Simulation summary

We ran GGA-PBEsol on SnGe2Si3N8 in Pm (at 10 GPa) and found that its lowest zone-center optical phonon frequency (negative if imaginary) is 68.46 cm^-1, its average ε_∞ is 5.062 and its n_avg (long-wavelength limit, mean over directions) is 2.250.
We ran GGA-PBEsol on CdS2Sn in P4/mmm, #123 (+1% uniaxial strain along [100]) and found that its lowest zone-center optical phonon frequency (negative if imaginary) is 49.49 cm^-1.
We ran GGA-PBEsol on D019 yttrium trialuminide (-3.6% biaxial strain in the (0001) plane, other dimensions held) and found that its lowest zone-center optical phonon frequency (negative if imaginary) is 141.4 cm^-1.
When gallium niobate in Cmmm, #65 (+1.5% biaxial strain in the (001) plane) is calculated with GGA-PBE, the lowest zone-center optical phonon frequency (negative if imaginary) is -50.35 cm^-1 and the average ε_∞ is 5.670.